Simulation summary

NbPtTa₂ (#131); r²SCAN; states at the Fermi level per eV per atom of its element (Ta 5d): 1.15; states at the Fermi level per eV per atom of its element (Nb 4d): 1.44; states at the Fermi level per eV per atom of its element (Pt 5d): 0.62